Simulation summary

| compound | symmetry | case | theory | remark | result |
|---|---|---|---|---|---|
| TaSnSe2 | P63/mmc | (11-20) surface, 8.5 Å film | rev-vdW-DF2 | doubtful: it includes the strain energy of another functional's geometry | surface energy 1.01 J/m2 |
| Cd3MgSTe4Zn | Cc | - | PET-MAD-S 1.6 (machine-learned potential) | - | bulk modulus 42 GPa |
| PZr | R3m | neutral native zirconium interstitial, 28-atom cell, P-rich | HSE06 | doubtful: it includes the strain energy of another functional's geometry | defect formation energy 6.92 eV |
| (11-20) Br6MnRbV surface | P312 | 10.0 Å film | r2SCAN | - | mean distance to the nearest neighbour 2.587 Å; distance between the film's outermost nuclei 10.11 Å; shortest distance between two atoms 2.368 Å |
| AuLaS2 | Pbcm | neutral copper at an interstitial site, 32-atom cell | HSE06 | doubtful | net spin moment of the cell 0.244 μB; largest spin moment on one atom 0.008 μB |
| ScPtGaAl | Cmc21 | (110) surface, 11.5 Å film | r2SCAN-L | - | density of states within about 0.2 eV of the Fermi level 0.532 states/eV per atom |
| La3P2Pt3 | Cmcm | - | HSE06 | - | theoretical band gap 0.00 eV |
| (010) MnPt2Zn8 surface | Immm | 10.5 Å film | r2SCAN+rVV10 | not the ground state | density of states within about 0.2 eV of the Fermi level 0.328 states/eV per atom; largest spin moment on one atom 4.093 μB |
| Al4CoCu3 | P4/mmm | mercury dopant on an aluminum site (next to 6 Al and 8 Cu), 1 in 16 | PET-OMat-S (machine-learned potential) | - | substitution energy 0.88 eV |
| (010) Cu2I3 surface | Cc | 12.3 Å film | r2SCAN | - | density of states within about 0.2 eV of the Fermi level 0.928 states/eV per atom |
| In4Mg5Pd4 | I4/m | - | SevenNet-0 (machine-learned potential) | without LO-TO splitting | top optical phonon 240 cm-1 |
| L12 Pt3Ti | - | copper dopant on a titanium site, 1 in 8 | PBEsol | doubtful | substitution energy 2.01 eV |